crystal & case & method & remark & equilibrium charge state for EF = E_VBM of 4H-SiC [e] & stable charge state at the CBM of 4H-SiC [e] \\
\hline
O on C's site with added H near the interface of nitrided SiO2 on the polar faces of 4H-SiC & 3.3 Å into 4H-SiC from interface 1, Si face (0001) of 4H-SiC against nitrided SiO2 & HISS & one site in one model; shallow levels aren't counted & 3 & -1 \\